Simulation summary

crystal  space group  system  theory  remark  result
C$_{38}$H$_{22}$  P2$_1$/c, No. 14  pressurized to 2 GPa  SCC-DFTB+LJ (tight binding)  -  calculated electronic band gap 1.7 eV
Au$_3$Sn  Fm$\bar{3}$m, No. 225  -  r2SCAN meta-GGA  -  density of electronic states g(E) within roughly 0.2 eV on either side of the Fermi level 0.193 states/eV per atom; average Fermi velocity 11.91 10⁵ m/s; elastic stiffness coefficient c$_{11}$ 99.75 GPa; elastic stiffness coefficient c$_{12}$ 113.7 GPa; elastic stiffness coefficient c$_{44}$ 12.12 GPa
BaCaHgP2  #1  P1 chemical order, 64% hetero-pairs  vdW-DF-cx  -  calculated electronic band gap 0.4 eV
Pd6BiAs  R-3m  -  MACE-MPA-0 (machine-learned potential)  -  atomic volume 17 A^3/atom
Nb$_3$TiSi$_2$Sn$_2$  P$\bar{6}$m2, No. 187  -  M06-SX  doubtful: it includes the strain energy of another functional's geometry  ΔE vs. P3m1 order 0.115 meV per atom
Lu2Mo2C3  C2/m  -0.75% biaxial strain in the (001) plane  r2SCAN meta-GGA  -  atomic volume 14 A^3/atom
C$_3$H$_3$IO$_2$  Cmce, No. 64  pressurized to 2 GPa  r2SCAN+rVV10  -  hole effective mass m$_h$* harmonically averaged over directions 2.166 m_0
In$_4$Al$_2$Sb$_3$As$_3$  P$\bar{4}$m2, No. 115  (001) plane strained biaxially by -1.2%  HSE06 hybrid DFT  -  strong-absorption onset (α = 10 μm⁻¹) 2.028 eV; R at 589 nm 35.64 %; index of refraction at 589 nm 3.878; index of refraction at 193 nm 1.030; extinction coefficient k at 193 nm 2.461
C$_{13}$H$_6$F$_4$O$_4$Te  P2$_1$2$_1$2$_1$, No. 19  -  r2SCAN+D3(BJ)  -  calculated minimum direct band gap 2.521 eV
Fe$_3$Pt$_2$Pd$_5$  P4/mmm, No. 123  cell parameters taken from Fe$_3$Pt$_2$Ni$_5$  r2SCAN meta-GGA  -  magnetization M 1.1 μB/atom
Zr2TiCo2Si3  Cmc21  -1% biaxial strain in the (001) plane  r2SCAN meta-GGA  -  atomic volume 15 A^3/atom
MgCuAgI$_4$  Aem2, No. 39  -  GFN1-xTB (tight binding)  -  CBM effective mass 0.42 m_0
Zr$_2$Cr$_2$CN$_3$  Imm2, No. 44  ferromagnetic  HSE06 hybrid DFT  -  calculated electronic band gap 0.0 eV
Co$_6$PdNi$_5$  Immm, No. 71  -  MACE-MPA-0 (machine-learned potential)  -  wavenumber of the lowest-lying optical phonon at the Brillouin zone centre (negative if imaginary) 128.5 cm^-1
Fe$_5$Al$_3$  Cmmm, No. 65  under uniaxial strain of +0.75% in the [001] direction  DFT (PBEsol)  -  R at 589 nm 57.90 %; index of refraction at 589 nm 3.271; extinction coefficient k at 589 nm 3.583; index of refraction at 193 nm 1.840; extinction coefficient k at 193 nm 1.978
NbAu  P4/mmm  +2% biaxial strain in the (001) plane, other dimensions held  HSE06 hybrid DFT  -  density of electronic states g(E) within roughly 0.2 eV on either side of the Fermi level 0.597 states/eV per atom; average Fermi velocity 6.755 10⁵ m/s; strain energy 18.11 meV per atom; average in-plane normal stress (+ tensile, − compressive) 7.925 GPa
LuAlB$_2$O$_6$  R$\bar{3}$, No. 148  -  DFT (PBEsol)  -  extinction coefficient k at 193 nm 0.186
OsTl$_2$  Fddd, No. 70  -  PET-OMAD-S (machine-learned potential)  doubtful  compression modulus 77 GPa
Mo$_2$FeGaN  P4/mmm, No. 123  -  DFT-LDA  -  magnetization M 0.3 μB/atom
NaScAg$_2$Cl$_6$  R3, No. 146  -  r2SCAN meta-GGA  -  ΔH$_f$ -1.6 eV per atom
ordered AgBr$_{0.5}$I$_{0.5}$  P4/mmm, No. 123  cell parameters taken from Na$_2$BrI  PET-OMat-S (machine-learned potential)  -  elastic stiffness coefficient c$_{11}$ 21.76 GPa; elastic stiffness coefficient c$_{12}$ 2.28 GPa; elastic stiffness coefficient c$_{13}$ 15.26 GPa; elastic stiffness coefficient c$_{33}$ 8.54 GPa; elastic stiffness coefficient c$_{44}$ 8.99 GPa
TaCr4Al3  P4/mmm  -  DFT (PBEsol)  -  atomic volume 14 A^3/atom
RuNi$_2$Cu$_5$  C2/m, No. 12  -  MACE-MPA-0 (machine-learned potential)  -  wavenumber of the lowest-lying optical phonon at the Brillouin zone centre (negative if imaginary) 103.5 cm^-1
ordered Ba$_{0.5}$Sr$_{0.5}$Se$_{0.75}$Te$_{0.25}$  Pmmm, No. 47  (001) plane strained biaxially by +1%  sX-LDA  -  calculated electronic band gap 2.3 eV